Relaxed structures from a DFT study of an O vacancy near the interface of SiO2 on the polar faces of Al0.25Ga0.75N

They can include metastable forms and reference structures, such as a clean host or a free molecule. Learned potentials proposed many of the starting structures, and made any amorphous part.

A periodic cell (Al20Ga59H6N75O72Si33, charge +1, net moment 1 μB), relaxed in r2SCAN:
265
Lattice="11.4786 0 0 -0.4415 11.4701 0 0.8757 -0.6175 24.9292" pbc="T T T"
N 8.47 7.19 0.507
N 2.268 8.854 0.452
N 4.598 11.072 0.584
N 9.372 4.168 0.695
N 3.265 5.734 0.726
N 0.129 6.461 0.708
N 5.399 7.946 0.688
N 6.212 4.909 0.756
N 10.726 9.581 0.848
N 7.76 10.334 0.836
N 1.844 0.425 0.87
N 10.344 1.145 0.932
N 7.194 1.917 0.873
N 1.001 3.411 0.856
N 4.1 2.717 0.962
Ga 10.265 7.731 1.232
Ga 4.066 9.312 1.211
Ga 6.766 0.096 1.342
Ga 3.714 0.864 1.293
Ga 11.121 4.716 1.341
Ga 8.002 5.42 1.256
Ga 1.889 7.049 1.263
Ga 7.191 8.531 1.305
Al 1.021 10.081 1.287
Ga 8.983 2.404 1.404
Ga 2.752 3.996 1.43
Al 4.989 6.192 1.377
Al 9.455 10.871 1.438
Al 0.562 1.672 1.458
Ga 5.879 3.185 1.502
N 7.999 5.476 3.249
N 10.24 7.753 3.215
N 4.068 9.254 3.219
N 1.063 10.013 3.206
N 6.737 0.117 3.303
N 3.688 0.882 3.279
N 0.589 1.673 3.327
N 11.133 4.721 3.295
N 4.968 6.25 3.28
N 1.936 7.046 3.255
N 7.12 8.515 3.258
N 9.408 10.826 3.316
N 8.939 2.432 3.356
N 5.873 3.232 3.419
N 2.77 4.029 3.368
Ga 1.914 0.357 3.873
Ga 10.287 1.155 3.929
Ga 4.08 2.679 3.934
Ga 0.994 3.465 3.943
Ga 9.354 4.238 3.922
Al 6.278 5.009 3.911
Al 3.222 5.785 3.904
Ga 0.132 6.518 3.867
Ga 8.478 7.255 3.878
Al 5.382 8.022 3.863
Al 2.345 8.793 3.879
Ga 10.746 9.533 3.862
Ga 7.623 10.302 3.908
Ga 4.531 11.048 3.907
Ga 7.175 1.902 3.963
N 1.894 0.38 5.828
N 6.273 5.019 5.809
N 3.184 5.807 5.814
N 0.149 6.5 5.849
N 8.477 7.29 5.834
N 5.362 8.073 5.783
N 2.358 8.785 5.81
N 10.731 9.557 5.817
N 10.275 1.157 5.878
N 7.152 1.882 5.914
N 4.065 2.686 5.881
N 0.954 3.483 5.884
N 9.398 4.252 5.886
N 7.579 10.349 5.872
N 4.547 11.045 5.883
Ga 2.744 4.01 6.439
Al 11.148 4.751 6.43
Al 1.886 7.042 6.429
Ga 10.255 7.783 6.44
Ga 9.384 10.82 6.436
Al 6.71 0.122 6.458
Ga 3.654 0.879 6.478
Ga 0.579 1.661 6.461
Ga 8.939 2.437 6.46
Ga 5.843 3.234 6.459
Ga 8.026 5.515 6.486
Ga 4.96 6.294 6.496
Ga 7.127 8.545 6.479
Al 4.083 9.298 6.462
Ga 1.015 10.071 6.459
N 11.151 4.74 8.319
N 1.889 7.045 8.345
N 6.693 0.148 8.355
N 3.618 0.935 8.444
N 0.603 1.628 8.431
N 8.932 2.431 8.433
N 5.803 3.282 8.421
N 2.77 3.986 8.382
N 7.976 5.503 8.444
N 10.215 7.814 8.386
N 7.077 8.527 8.449
N 4.105 9.282 8.392
N 1.007 10.151 8.428
N 9.38 10.825 8.388
N 5.007 6.295 8.497
Ga 10.286 1.131 8.944
Ga 7.102 1.944 8.947
Al 4.058 2.729 8.933
Ga 9.379 4.273 8.937
Ga 0.082 6.544 8.928
Ga 1 3.461 8.983
Ga 3.219 5.756 9.041
Ga 2.308 8.843 9.003
Ga 7.587 10.329 8.966
Ga 4.505 11.087 9.037
Al 1.911 0.41 9.063
Al 6.267 5.002 9.112
Ga 8.458 7.294 9.091
Al 5.365 8.058 9.143
Ga 10.72 9.571 9.054
N 4.031 2.784 10.774
N 7.175 1.969 10.922
N 0.959 3.399 10.929
N 9.402 4.195 10.872
N 11.583 6.574 10.853
N 7.599 10.351 10.88
N 1.913 0.473 11.024
N 10.248 1.187 10.976
N 3.146 5.804 11.042
N 8.467 7.283 11.046
N 2.243 8.818 10.975
N 10.71 9.614 11.005
N 4.497 11.082 11.029
Al 8.922 2.461 11.125
N 6.277 4.971 11.072
N 5.293 8.124 11.122
Al 1.817 7.051 11.242
Ga 11.178 4.764 11.433
Ga 6.734 0.171 11.536
Ga 3.755 1.051 11.518
Al 0.526 1.672 11.472
Ga 9.332 10.834 11.481
Ga 5.755 3.143 11.559
Ga 2.711 3.965 11.649
Ga 8.101 5.462 11.665
Ga 10.26 7.803 11.731
Ga 7.148 8.594 11.653
Al 3.914 9.385 11.712
Ga 0.98 10.164 11.744
Ga 4.945 6.272 11.786
O 5.068 1.934 12.982
H 2.748 3.763 13.16
O 11.425 5.088 13.184
O 7.252 0.214 13.262
O 8.706 5.135 13.343
H 10.442 7.849 13.256
O 3.082 9.696 13.257
O 7.494 9.05 13.399
O 0.438 10.718 13.486
O 5.12 6.044 13.594
O 9.275 11 13.615
Si 11.203 0.231 13.943
Si 7.62 10.524 14.007
Si 10.12 4.99 14.105
Si 5.244 2.151 14.607
O 6.439 3.277 14.738
O 10.179 3.482 14.765
O 3.354 7.568 14.751
Si 3.255 9.169 14.792
Si 4.309 6.283 14.973
O 3.784 2.582 15.142
O 3.209 5.114 15.215
O 10.258 6.144 15.245
O 4.715 9.74 15.15
O 11.199 1.112 15.278
O 5.611 0.862 15.481
O 1.246 3.251 15.475
O 7.141 10.593 15.546
Si 11.227 2.716 15.732
Si 2.785 3.674 15.779
O 7.896 5.372 15.924
O 2.087 9.504 15.878
Si 5.566 10.841 15.942
Si 7.19 3.887 16.056
Si 9.1 6.446 16.314
O 5.269 6.455 16.307
O 8.844 8.065 16.459
O 11.044 9.578 16.639
O 8.196 2.777 16.665
O 6.005 4.097 17.141
Si 1.109 9.339 17.173
O 10.715 2.866 17.263
Si 9.606 9.217 17.347
O 2.937 3.7 17.365
O 5.161 10.593 17.464
O 8.652 10.504 17.65
Si 5.724 5.615 17.653
O 9.618 6.037 17.784
Si 9.219 2.765 17.937
O 1.179 7.894 17.951
O 1.539 10.508 18.229
O 7.061 6.061 18.509
Si 3.191 4.544 18.706
O 4.469 5.545 18.651
O 9.154 1.393 18.757
O 10.025 8.754 18.845
Si 8.579 5.573 18.936
Si 5.537 -0.471 19.026
Si 8.609 -0.106 18.97
O 8.773 3.954 18.96
O 1.923 5.503 18.973
O 4.591 0.838 19.199
O 7.053 -0.032 19.313
Si 1.488 7.02 19.313
Si 1.784 -0.418 19.754
O 3.478 3.383 19.771
O 4.601 9.674 19.847
O 2.151 1.146 19.94
O 2.711 7.781 20.049
Si 3.636 1.816 20.096
Si 10.083 9.697 20.182
O 11.307 10.737 20.186
O 9.048 6.266 20.314
O 11.695 6.794 20.324
O 8.788 10.636 20.271
Si 3.379 9.082 20.748
O 2.283 10.267 20.801
Si 10.284 6.992 21.087
O 10.12 8.584 21.326
O 4.32 1.903 21.55
O 5.772 -0.249 22.092
O 3.677 8.662 22.294
Si 5.24 1.162 22.625
O 10.145 6.407 22.625
O 1.543 7.321 23.242
O 6.179 8.637 23.151
O 5.328 4.17 23.251
O 11.492 4.24 23.305
O 2.738 4.72 23.343
O 6.442 1.932 23.399
O 10.164 1.911 23.397
O 8.766 4.104 23.387
O 7.406 6.259 23.404
O 1.535 0.897 23.497
O 4.689 6.604 23.539
Ga 6.01 10.37 23.523
O 8.194 -0.557 23.561
O 8.764 8.33 23.555
Si 2.678 8.394 23.561
O 10.332 10.357 23.604
Ga 7.005 3.721 23.735
Ga 1.168 5.579 23.679
Si 8.964 6.745 23.69
O 1.979 9.876 23.661
O 4.123 0.647 23.765
Si 10.192 3.458 23.804
Si 4.189 5.081 23.849
Si 6.152 7.239 23.837
Ga 11.267 0.6 23.874
Si 2.695 -0.046 24.036
Si 8.859 9.862 23.986
H 8.031 1.276 24.776
H 1.903 2.785 24.759
H 11.546 9.06 24.755
H 5.068 2.155 24.878

A periodic cell (Al20Ga59H6N75O72Si33, charge +2), relaxed in r2SCAN:
265
Lattice="11.4786 0 0 -0.4415 11.4701 0 0.8757 -0.6175 24.9292" pbc="T T T"
N 8.497 7.17 0.504
N 2.3 8.837 0.461
N 4.627 11.063 0.594
N 9.405 4.152 0.715
N 3.295 5.719 0.739
N 0.162 6.446 0.724
N 5.423 7.933 0.699
N 6.241 4.894 0.767
N 1.883 0.419 0.885
N 7.231 1.906 0.893
N 1.034 3.393 0.875
N 10.755 9.566 0.869
N 7.791 10.323 0.866
N 10.376 1.13 0.959
N 4.137 2.698 0.965
Ga 10.293 7.711 1.236
Ga 4.096 9.301 1.214
Ga 6.794 0.083 1.347
Ga 3.751 0.849 1.306
Ga 11.156 4.702 1.349
Ga 8.03 5.405 1.261
Ga 1.922 7.034 1.273
Ga 7.221 8.512 1.307
Al 1.056 10.067 1.282
Ga 9.02 2.39 1.427
Ga 2.79 3.977 1.432
Al 5.02 6.177 1.384
Al 0.596 1.655 1.476
Ga 5.912 3.172 1.51
Al 9.488 10.856 1.458
N 10.279 7.727 3.229
N 4.111 9.234 3.232
N 1.107 9.99 3.213
N 6.779 0.095 3.315
N 3.734 0.862 3.295
N 11.174 4.698 3.307
N 8.04 5.456 3.265
N 5.01 6.226 3.294
N 1.976 7.02 3.274
N 7.163 8.489 3.27
N 9.45 10.805 3.348
N 0.628 1.649 3.357
N 8.983 2.409 3.393
N 5.913 3.212 3.433
N 2.813 4.004 3.376
Ga 1.964 0.328 3.871
Ga 4.123 2.66 3.947
Ga 1.04 3.452 3.945
Ga 9.398 4.226 3.93
Al 6.322 4.986 3.924
Al 3.266 5.757 3.911
Ga 0.171 6.492 3.878
Ga 8.519 7.231 3.895
Al 5.425 7.996 3.867
Al 2.39 8.767 3.884
Ga 10.795 9.502 3.858
Ga 7.657 10.276 3.909
Ga 4.577 11.024 3.914
Ga 10.33 1.13 3.952
Ga 7.207 1.877 3.968
N 1.96 0.344 5.834
N 6.331 4.988 5.832
N 3.236 5.768 5.826
N 5.415 8.04 5.792
N 2.41 8.752 5.823
N 10.789 9.517 5.823
N 7.192 1.851 5.926
N 4.116 2.662 5.902
N 1.006 3.463 5.893
N 9.45 4.233 5.903
N 0.192 6.46 5.872
N 8.53 7.262 5.864
N 7.622 10.317 5.889
N 4.609 11.017 5.896
N 10.328 1.123 5.955
Ga 0.679 1.646 6.428
Ga 8.956 2.441 6.429
Al 1.935 7 6.426
Ga 9.427 10.741 6.411
Al 6.765 0.096 6.486
Ga 3.723 0.849 6.483
Ga 5.893 3.206 6.483
Ga 2.792 3.978 6.464
Al 11.198 4.712 6.466
Ga 8.08 5.487 6.517
Ga 5.01 6.262 6.499
Ga 10.313 7.749 6.462
Ga 7.171 8.512 6.494
Al 4.143 9.269 6.458
Ga 1.07 10.037 6.46
N 1.938 6.983 8.337
N 6.767 0.125 8.396
N 3.693 0.898 8.448
N 0.675 1.59 8.441
N 8.983 2.4 8.436
N 2.809 3.928 8.414
N 11.202 4.675 8.369
N 10.287 7.799 8.422
N 4.178 9.252 8.386
N 1.073 10.113 8.43
N 9.443 10.769 8.418
Ga 10.342 1.11 8.549
N 5.875 3.242 8.452
N 8.047 5.462 8.487
N 5.061 6.258 8.504
N 7.134 8.501 8.473
Al 4.124 2.69 8.945
Ga 0.134 6.492 8.94
Ga 2.381 8.781 8.945
Ga 7.181 1.917 9.02
Ga 9.435 4.21 9.017
Ga 3.274 5.703 9.037
Ga 7.645 10.296 9.007
Al 1.99 0.368 9.062
Ga 1.048 3.401 9.077
Al 6.32 4.971 9.127
Ga 8.523 7.272 9.096
Al 5.416 8.019 9.148
Ga 10.812 9.551 9.104
Ga 4.571 11.051 9.05
N 4.1 2.749 10.785
N 9.453 4.12 10.949
N 0.154 6.513 10.867
N 2.341 8.722 10.884
N 7.687 10.33 10.925
N 2.04 0.41 10.977
N 7.255 1.942 10.996
N 0.989 3.271 11.043
N 3.192 5.736 11.031
N 8.538 7.288 11.043
N 6.319 4.954 11.089
N 5.331 8.089 11.139
N 10.835 9.649 11.097
N 4.573 11.035 11.071
Al 1.876 6.985 11.21
Ga 3.847 1.023 11.539
Al 8.95 2.452 11.5
Ga 11.235 4.697 11.521
Ga 6.805 0.137 11.596
Ga 5.805 3.126 11.592
Ga 8.139 5.467 11.634
Ga 9.378 10.755 11.641
Ga 2.772 3.913 11.666
Ga 10.339 7.762 11.744
Ga 7.183 8.551 11.672
Al 3.934 9.343 11.674
Ga 1.192 10.117 11.703
Al 0.724 1.514 11.77
Ga 4.967 6.232 11.802
N 10.233 1.234 12.056
O 5.078 1.92 13.015
O 2.663 9.788 13.118
H 2.808 3.751 13.18
O 11.41 5.206 13.244
O 7.343 0.193 13.316
O 0.755 0.448 13.28
O 8.689 5.272 13.329
H 10.509 7.896 13.262
O 7.38 8.973 13.438
O 5.008 5.997 13.613
Si 10.697 0.638 13.765
O 9.264 10.766 13.818
Si 10.081 5.259 14.141
Si 7.561 10.42 14.097
O 3.316 7.709 14.536
Si 5.205 2.26 14.63
O 6.405 3.389 14.676
Si 3.026 9.286 14.679
O 4.426 10.065 14.848
Si 4.151 6.359 14.937
O 10.076 3.886 14.989
O 10.626 1.453 15.124
O 3.741 2.735 15.116
O 2.989 5.245 15.208
O 10.123 6.502 15.183
O 1.135 3.225 15.484
O 5.613 1.013 15.555
O 6.911 10.485 15.575
Si 11.053 2.907 15.795
Si 2.66 3.756 15.762
O 7.766 5.569 15.844
O 1.942 9.519 15.844
Si 5.357 10.912 15.87
Si 7.112 4.062 15.997
O 5.052 6.595 16.297
Si 8.948 6.652 16.274
O 8.659 8.256 16.461
O 8.111 2.974 16.649
O 10.963 9.621 16.617
O 5.883 4.249 17.037
Si 1 9.362 17.181
O 2.83 3.768 17.343
Si 9.51 9.362 17.32
O 4.824 10.534 17.331
O 10.609 2.941 17.353
Si 5.571 5.734 17.617
O 8.657 10.721 17.565
O 9.466 6.177 17.724
O 1.094 7.904 17.919
Si 9.078 2.91 17.961
O 1.445 10.514 18.247
O 6.913 6.198 18.453
O 4.347 5.593 18.644
Si 3.085 4.572 18.709
O 8.899 1.551 18.784
O 9.89 8.879 18.819
Si 8.485 0.003 18.893
Si 8.435 5.726 18.895
Si 4.925 10.975 18.896
O 8.638 4.113 18.963
O 1.802 5.509 18.999
O 6.909 -0.11 19.069
O 4.492 0.853 19.122
Si 1.382 7.042 19.297
O 3.404 3.39 19.745
Si 1.69 -0.402 19.778
O 4.468 9.691 19.791
O 2.098 1.15 19.976
O 2.613 7.782 20.034
Si 3.585 1.824 20.075
Si 9.944 9.806 20.166
O 8.655 10.762 20.212
O 11.196 10.816 20.193
O 8.901 6.42 20.27
O 11.564 6.888 20.277
Si 3.282 9.081 20.727
O 2.163 10.244 20.821
Si 10.162 7.09 21.049
O 9.973 8.681 21.305
O 4.338 1.893 21.5
O 5.798 -0.252 22.076
O 3.653 8.653 22.257
Si 5.252 1.161 22.593
O 10.091 6.438 22.563
O 6.16 8.637 23.167
O 5.349 4.175 23.254
O 11.486 4.27 23.315
O 1.55 7.316 23.26
O 6.451 1.931 23.38
O 10.192 1.906 23.418
O 8.785 4.106 23.413
O 2.754 4.699 23.362
O 7.399 6.247 23.41
O 1.553 0.886 23.522
Ga 6.029 10.377 23.515
O 8.216 -0.565 23.591
O 4.683 6.606 23.554
O 8.745 8.319 23.598
Si 2.701 8.379 23.559
O 10.353 10.34 23.637
O 4.14 0.649 23.743
Ga 7.022 3.712 23.734
Ga 1.193 5.573 23.688
Si 8.958 6.73 23.686
O 2.01 9.864 23.695
Si 10.212 3.454 23.82
Si 6.154 7.235 23.845
Ga 11.287 0.586 23.893
Si 4.206 5.073 23.86
Si 2.724 -0.052 24.046
Si 8.878 9.85 24.015
H 8.079 1.267 24.795
H 1.935 2.758 24.778
H 11.568 9.048 24.777
H 5.109 2.127 24.88

A periodic cell (Al20Ga59H6N75O72Si33, charge +2), relaxed in r2SCAN:
265
Lattice="11.4786 0 0 -0.4415 11.4701 0 0.8757 -0.6175 24.9292" pbc="T T T"
N 8.488 7.177 0.496
N 2.292 8.84 0.452
N 4.62 11.066 0.589
N 9.397 4.156 0.698
N 3.288 5.719 0.727
N 0.154 6.447 0.716
N 5.415 7.935 0.689
N 6.235 4.895 0.759
N 1.872 0.415 0.876
N 10.366 1.133 0.944
N 7.221 1.906 0.883
N 1.026 3.394 0.863
N 10.747 9.566 0.856
N 7.779 10.329 0.853
N 4.128 2.699 0.961
Ga 10.286 7.714 1.23
Ga 4.088 9.303 1.208
Ga 3.739 0.849 1.301
Ga 11.147 4.7 1.345
Ga 8.025 5.407 1.254
Ga 1.916 7.034 1.266
Ga 7.212 8.518 1.301
Al 1.046 10.066 1.282
Ga 6.786 0.085 1.352
Ga 9.009 2.393 1.415
Ga 2.78 3.977 1.426
Al 5.013 6.178 1.375
Al 9.479 10.857 1.446
Al 0.586 1.655 1.467
Ga 5.904 3.171 1.506
N 10.271 7.726 3.221
N 4.101 9.23 3.225
N 1.095 9.986 3.212
N 6.771 0.092 3.318
N 3.719 0.857 3.288
N 0.618 1.644 3.34
N 11.163 4.691 3.302
N 8.032 5.449 3.255
N 5.001 6.222 3.283
N 1.968 7.016 3.265
N 7.154 8.488 3.262
N 9.441 10.8 3.33
N 8.971 2.406 3.372
N 5.904 3.205 3.428
N 2.802 3.998 3.369
Ga 1.947 0.329 3.873
Ga 10.318 1.127 3.942
Ga 4.112 2.652 3.94
Ga 1.028 3.438 3.944
Ga 9.386 4.211 3.931
Al 6.312 4.981 3.913
Al 3.257 5.75 3.903
Ga 0.161 6.486 3.865
Ga 8.51 7.226 3.88
Al 5.417 7.992 3.857
Al 2.379 8.762 3.878
Ga 10.779 9.504 3.863
Ga 7.657 10.274 3.912
Ga 4.564 11.022 3.906
Ga 7.206 1.876 3.972
N 1.938 0.342 5.834
N 6.316 4.979 5.819
N 3.228 5.755 5.817
N 8.519 7.249 5.845
N 5.409 8.03 5.782
N 2.402 8.741 5.82
N 10.771 9.515 5.831
N 10.312 1.116 5.905
N 7.191 1.845 5.932
N 4.104 2.645 5.895
N 0.993 3.442 5.888
N 9.436 4.212 5.905
N 0.183 6.453 5.855
N 7.622 10.309 5.891
N 4.589 11.01 5.887
Al 11.189 4.7 6.442
Al 1.924 6.984 6.412
Ga 10.298 7.736 6.442
Al 4.139 9.26 6.446
Ga 1.059 10.033 6.445
Ga 9.427 10.776 6.448
Al 6.75 0.083 6.462
Ga 3.698 0.837 6.482
Ga 0.625 1.624 6.461
Ga 8.974 2.401 6.474
Ga 5.88 3.197 6.468
Ga 2.778 3.96 6.45
Ga 8.066 5.475 6.497
Ga 5.001 6.253 6.491
Ga 7.17 8.5 6.479
N 11.2 4.669 8.341
N 1.93 6.958 8.326
N 6.738 0.098 8.368
N 0.659 1.573 8.432
N 5.843 3.237 8.439
N 2.803 3.916 8.402
N 10.268 7.757 8.405
N 4.184 9.237 8.377
N 1.073 10.095 8.43
N 9.437 10.766 8.433
N 3.672 0.877 8.464
N 8.969 2.386 8.466
N 8.02 5.461 8.466
N 5.054 6.247 8.502
N 7.128 8.472 8.461
Ga 10.349 1.099 8.931
Al 4.102 2.674 8.948
Ga 0.127 6.47 8.93
Ga 2.389 8.754 8.9
Ga 7.132 1.893 8.96
Ga 1.04 3.386 9.042
Ga 9.424 4.234 8.954
Ga 3.274 5.681 9.027
Ga 10.803 9.502 9.034
Ga 7.617 10.271 8.962
Ga 4.558 11.035 9.05
Al 1.96 0.362 9.065
Al 6.308 4.956 9.125
Ga 8.507 7.248 9.111
Al 5.419 8.002 9.146
N 4.074 2.719 10.793
N 2.372 8.679 10.838
N 7.207 1.909 10.943
N 9.441 4.146 10.895
N 0.155 6.494 10.866
N 7.652 10.287 10.895
N 1.971 0.385 11.046
N 10.295 1.139 10.957
N 0.985 3.28 11.006
N 3.204 5.712 11.028
Al 8.962 2.405 11.073
N 6.312 4.928 11.098
N 8.528 7.245 11.074
N 10.837 9.556 11.066
N 4.561 11.022 11.09
Al 1.883 6.95 11.174
N 5.347 8.077 11.152
Ga 9.419 10.787 11.274
Ga 3.807 0.997 11.535
Ga 11.221 4.68 11.486
Ga 6.817 0.122 11.605
Al 0.557 1.53 11.623
Ga 5.797 3.096 11.581
Ga 1.194 10.021 11.577
Ga 2.748 3.892 11.667
Ga 8.138 5.412 11.674
Ga 7.206 8.544 11.702
Al 3.943 9.317 11.652
Ga 4.972 6.218 11.806
Ga 10.329 7.72 11.762
O 5.099 1.936 13.036
O 2.576 9.75 13.083
H 2.792 3.769 13.185
O 11.399 5.086 13.232
O 7.448 0.199 13.305
O 11.687 0.854 13.289
H 10.518 7.829 13.285
O 8.689 5.115 13.371
O 7.515 9.013 13.454
O 5.04 6.086 13.634
Si 10.092 5.035 14.153
Si 7.553 10.437 14.181
O 9.207 10.882 14.366
Si 10.784 0.489 14.517
Si 5.201 2.305 14.639
O 3.344 7.775 14.598
O 6.366 3.458 14.722
Si 2.975 9.334 14.652
O 4.308 10.222 14.789
O 10.158 3.567 14.899
Si 4.193 6.429 14.965
O 3.726 2.76 15.122
O 3.048 5.303 15.239
O 10.19 6.226 15.263
O 5.636 1.08 15.583
O 6.77 10.437 15.591
O 1.181 3.377 15.665
O 10.994 1.307 15.833
Si 2.738 3.832 15.827
O 1.889 9.591 15.811
O 7.747 5.609 15.856
Si 5.258 10.967 15.871
Si 11.15 2.969 16.024
Si 7.083 4.116 16.034
Si 9.001 6.592 16.286
O 5.071 6.664 16.34
O 8.785 8.219 16.385
O 10.963 9.741 16.581
O 8.115 3.051 16.676
O 5.887 4.321 17.105
Si 0.991 9.431 17.175
Si 9.517 9.38 17.275
O 4.683 10.591 17.317
O 2.997 3.822 17.393
O 10.577 3.253 17.505
O 8.616 10.713 17.495
Si 5.572 5.813 17.668
O 9.444 6.164 17.775
O 1.057 7.964 17.892
Si 9.03 3.012 18.026
O 1.442 10.573 18.243
O 6.905 6.307 18.488
O 8.927 1.571 18.718
O 4.371 5.68 18.725
Si 8.462 0.03 18.817
Si 3.119 4.647 18.764
O 9.91 8.921 18.775
Si 5.319 -0.426 18.875
Si 8.393 5.779 18.948
O 6.879 -0.055 18.957
O 1.806 5.574 18.957
O 4.481 0.941 19.129
O 8.504 4.154 19.053
Si 1.365 7.099 19.272
Si 1.671 -0.344 19.779
O 3.371 3.468 19.824
O 4.444 9.769 19.79
O 2.081 1.208 19.972
O 2.593 7.855 19.993
Si 3.565 1.889 20.101
Si 9.929 9.849 20.127
O 8.618 10.778 20.136
O 11.166 10.879 20.159
O 8.886 6.482 20.304
O 11.554 6.932 20.257
Si 3.263 9.137 20.721
O 2.135 10.295 20.822
Si 10.166 7.141 21.059
O 9.972 8.737 21.276
O 4.319 1.916 21.523
O 5.796 -0.234 22.069
O 3.638 8.674 22.235
Si 5.243 1.171 22.6
O 10.106 6.481 22.565
O 5.352 4.195 23.236
O 1.556 7.312 23.24
O 6.142 8.646 23.159
O 11.475 4.284 23.293
O 6.44 1.942 23.384
O 10.192 1.916 23.395
O 8.781 4.117 23.396
O 2.751 4.699 23.35
O 7.394 6.259 23.397
O 1.548 0.884 23.506
O 4.67 6.617 23.544
Si 2.698 8.382 23.549
Ga 6.021 10.387 23.512
O 8.208 -0.555 23.57
O 8.731 8.333 23.58
O 10.343 10.348 23.624
O 4.135 0.641 23.743
Ga 7.018 3.723 23.732
Ga 1.19 5.574 23.684
Si 8.952 6.745 23.681
O 1.999 9.863 23.681
Si 10.207 3.463 23.805
Si 4.201 5.079 23.849
Si 6.144 7.243 23.835
Ga 11.28 0.595 23.885
Si 2.714 -0.055 24.04
Si 8.867 9.862 24.004
H 8.062 1.262 24.786
H 1.928 2.762 24.766
H 11.565 9.048 24.764
H 5.104 2.128 24.877
